compound; symmetry; system; method; remark; result
polar orthorhombic (Pca21) Hf₀.₅Zr₀.₅O₂ with Er on 12.5% of the cation sites and compensating vacancies on 3.12% of the O sites; -; zero stress, single Hf₁₄Zr₁₄Er₄O₆₂ SQS, single domain, axis 1 ∥ long axis, axis 3 ∥ P (fluorite reference); DFT-LDA; not checked against measurements; "C11 354 GPa; C22 395 GPa; C33 397 GPa; C23 143 GPa; C13 133 GPa; C12 161 GPa"
initially bare AlN(10-10), after adsorbing 4.3 HF per nm²; -; removal of one surface atom as AlF3(g), 0.93 nm² cell; rev-vdW-DF2//r²SCAN+rVV10; "not checked against measurements; an upper bound"; E_removal (easiest site found, any ligands from the surface) 6.94 eV
isolated neutral Cu–Sb diatomic system; -; different orbitals for different spins, lowest state found; scalar-relativistic r²SCAN; -; S² expectation value at an internuclear distance of 2.2 Å 2.01
Ru (ruthenium); Fm3̄m; Li on Ru's site at the intrinsic stacking fault on (111), vs. its position in the bulk host; PBEsol on rescaled r²SCAN geometries (VASP); not checked against measurements; "site energy at 1.1 Å from the fault center (hexagonal stacking) 0.172 eV; E_seg (cubic stacking, 3.2 Å from the fault midplane) -0.001 eV; E_seg (cubic stacking, 5.4 Å from the fault midplane) -0.099 eV"
a-SiO₂ with an OH site density of 4.1 sites/nm²; -; "reaction [C2H3O2]* + MoOCl4 → Cl* + [C2H3O2]MoOCl3 at a full inhibitor layer of acetic acid (bound by AcOH + OH* → C2H3O2* + H2O; 3.4 per nm²), surface cell area 1.45 nm², p = 10 Pa"; transition-state theory on optB88-vdW//r²SCAN+rVV10; "not checked against measurements; an unconfirmed saddle; one patch of a glass that a learned potential made; the slab has a lower form; with estimated vibrations"; "log10(r_net / s⁻¹) per site at 250 °C, competing reactions neglected -6.3; log10(r_net / s⁻¹) per site at 400 °C, competing reactions neglected -5.2; log10(r_net / s⁻¹) per site at 550 °C, competing reactions neglected -4.4"
CNC(CH₃)NCHO* → CHNC(CH₃)NC* + O* on Ir(111); -; -; harmonic transition-state theory on rev-vdW-DF2; this method missed its lab check on barriers; "log10 k_fwd (s⁻¹) at 200 °C 2.5; log10 k_fwd (s⁻¹) at 300 °C 4.3; log10 k_fwd (s⁻¹) at 400 °C 5.6; log10 of the reverse rate coefficient in s⁻¹ per surface site at 300 °C, for unit coverages of the reacting species 4.9"
non-crystalline In–Ga–Zn oxide with [In]:[Ga]:[Zn] = 1:3:2; -; 96 O atoms, melt-quench model no. 5, without defects; r²SCAN; "not checked against measurements; a learned potential made the glass"; "mean initial-state ΔE_B(O 1s) for the 24 sites with 2 Ga + 1 Zn coordination (zero at the mean of all O sites) 0.02 eV; mean initial-state ΔE_B(O 1s) for the 4 sites with 2 Ga + 2 Zn coordination (zero at the mean of all O sites) 0.48 eV; mean O 1s core-level binding-energy shift in the initial-state approximation for the 6 sites bonded to 3 Ga, with respect to the mean of all O sites 0.39 eV; mean initial-state ΔE_B(O 1s) for the 4 sites with 1 Ga + 2 Zn coordination (zero at the mean of all O sites) -0.50 eV; mean initial-state ΔE_B(O 1s) for the 3 sites with 1 Ga + 3 Zn coordination (zero at the mean of all O sites) 0.13 eV; mean initial-state ΔE_B(O 1s) for the 5 sites with 2 In + 1 Ga coordination (zero at the mean of all O sites) -0.38 eV"
YHg₃; P6₃/mmc; r2SCAN lattice parameters and atomic positions; r²SCAN+SOC + Boltzmann transport with a constant relaxation time; "the same calculation in r2SCAN missed its lab check on Hall coefficients for a constant mean free path; the mean Hall coefficient's sign depends on the scattering that is assumed"; "initial slope dρ_H/dB of the ordinary Hall resistivity for B ∥ a at 295 K (negative if electron-like) -2.14 ×10⁻¹⁰ m³/C; low-field ordinary Hall coefficient R_H at 295 K for B ∥ c -1.79 ×10⁻¹⁰ m³/C; ordinary ⟨R_H⟩ (295 K, B → 0, orientation average) -2.02 ×10⁻¹⁰ m³/C"
one Ru atom on free-standing monolayer 1H-MoSe2 with a vacancy of one Mo and all its six Se neighbours; -; at the transition state for passing through; r²SCAN+rVV10; -; sheet distortion energy (E_dist) 0.40 eV
parallel bilayer of boron phosphide on WS2 in AbA Bc stacking; -; atomic planes listed from the bottom, A/B/C for anions, layers strained to share one in-plane unit cell; rev-vdW-DF2; not checked against measurements; "energy of the valence band top measured from the vacuum level above -5.311 eV; CB edge position vs. top vacuum level -4.456 eV"
Ti5Al2C3; R-3m; -; r²SCAN; -; "lattice parameter a (hexagonal setting) 3.063 Å; c-axis length of the hexagonal unit cell 48.525 Å"
ZrO₂ in the polar orthorhombic Pca2_1 structure with Al replacing 3.12% and Ga replacing 3.12% of the cations, charge-balanced by vacancies on 1.56% of the O sites; -; unstressed, one Zr₃₀AlGaO₆₃ SQS, +P to −P along the lowest unconstrained path located, 32 f.u. switched; HSE06 on r²SCAN+rVV10 geometries; not checked against measurements; switching barrier E_b 22.8 meV per formula unit